Computed values

With DFT (PBEsol), we obtain for K4Pd2S3O3 (Cm) (remark: doubtful) a low-frequency dielectric constant of 15.